## hexagonal Zr4C2SbTe (space group P-6m2), 121Sb Mössbauer resonance
r2SCAN meta-GGA results
δ(Sb) relative to InSb: 0.48 mm/s
quadrupolar coupling constant at the Sb nucleus: 7.91 mm/s
main component V_zz of the EFG tensor at Sb: -18.0 ×10²¹ V/m²
(V_xx − V_yy)/V_zz at the Sb site: 0.00

## CdAmTiSbO7 (space group Imma), 121Sb Mössbauer spectrum
r2SCAN meta-GGA results
δ(Sb) relative to InSb: 8.31 mm/s
quadrupolar coupling constant at the Sb nucleus: -3.10 mm/s
main component V_zz of the EFG tensor at Sb: 7.08 ×10²¹ V/m²
(V_xx − V_yy)/V_zz at the Sb site: 0.46

## orthorhombic La3SbSe2 (space group Immm), 121Sb Mössbauer resonance
r²SCAN+rVV10 results
δ(Sb) relative to InSb: 1.17 mm/s
quadrupolar coupling constant at the Sb nucleus: -0.38 mm/s
main component V_zz of the EFG tensor at Sb: 0.86 ×10²¹ V/m²
(V_xx − V_yy)/V_zz at the Sb site: 0.84

## cubic AlIn3Sb4 (space group P-43m), 121Sb Mössbauer resonance
r²SCAN+rVV10 results
δ(Sb) relative to InSb: 0.74 mm/s
quadrupolar coupling constant at the Sb nucleus: 1.12 mm/s
main component V_zz of the EFG tensor at Sb: -2.56 ×10²¹ V/m²
(V_xx − V_yy)/V_zz at the Sb site: 0.00

## monoclinic AuSbSe3 (space group C2/m), 121Sb Mössbauer resonance
r²SCAN+rVV10 results
δ(Sb) relative to InSb: -4.44 mm/s
quadrupolar coupling constant at the Sb nucleus: 5.59 mm/s
main component V_zz of the EFG tensor at Sb: -12.7 ×10²¹ V/m²
(V_xx − V_yy)/V_zz at the Sb site: 0.59

## Sc3Zr3FeSb2 (space group P-62m), 121Sb Mössbauer spectrum
r2SCAN meta-GGA results
δ(Sb) relative to InSb: 2.14 mm/s
quadrupolar coupling constant at the Sb nucleus: -0.17 mm/s
main component V_zz of the EFG tensor at Sb: 0.39 ×10²¹ V/m²
(V_xx − V_yy)/V_zz at the Sb site: 0.00

## hexagonal Na2K4SbAs (space group P-6m2), 121Sb Mössbauer resonance
r²SCAN+rVV10 results
δ(Sb) relative to InSb: 1.25 mm/s
quadrupolar coupling constant at the Sb nucleus: -1.45 mm/s
main component V_zz of the EFG tensor at Sb: 3.30 ×10²¹ V/m²
(V_xx − V_yy)/V_zz at the Sb site: 0.00

## hexagonal Ga5Ba5Sb (space group P-6m2), 121Sb Mössbauer resonance
r2SCAN meta-GGA results
δ(Sb) relative to InSb: 0.91 mm/s
quadrupolar coupling constant at the Sb nucleus: 0.66 mm/s
main component V_zz of the EFG tensor at Sb: -1.50 ×10²¹ V/m²
(V_xx − V_yy)/V_zz at the Sb site: 0.00

## La2AgSb (space group P4/mmm), 121Sb Mössbauer spectrum
r²SCAN+rVV10 results
δ(Sb) relative to InSb: 0.99 mm/s
quadrupolar coupling constant at the Sb nucleus: 3.45 mm/s
main component V_zz of the EFG tensor at Sb: -7.87 ×10²¹ V/m²
(V_xx − V_yy)/V_zz at the Sb site: 0.00

## tetragonal Mn4SiSb2 (space group I4/mcm), 121Sb Mössbauer resonance
r2SCAN meta-GGA results
δ(Sb) relative to InSb: 0.14 mm/s
quadrupolar coupling constant at the Sb nucleus: -4.60 mm/s
main component V_zz of the EFG tensor at Sb: 10.5 ×10²¹ V/m²
(V_xx − V_yy)/V_zz at the Sb site: 0.92

## orthorhombic AuY4CSb (space group Cmcm), 121Sb Mössbauer resonance
r2SCAN meta-GGA results
δ(Sb) relative to InSb: 1.66 mm/s
quadrupolar coupling constant at the Sb nucleus: 4.19 mm/s
main component V_zz of the EFG tensor at Sb: -9.55 ×10²¹ V/m²
(V_xx − V_yy)/V_zz at the Sb site: 0.00

## monoclinic Bi3Y6SbTe2 (space group C2/m), 121Sb Mössbauer resonance
r²SCAN+rVV10 results
δ(Sb) relative to InSb: 1.65 mm/s
quadrupolar coupling constant at the Sb nucleus: 0.65 mm/s
main component V_zz of the EFG tensor at Sb: -1.48 ×10²¹ V/m²
(V_xx − V_yy)/V_zz at the Sb site: 0.82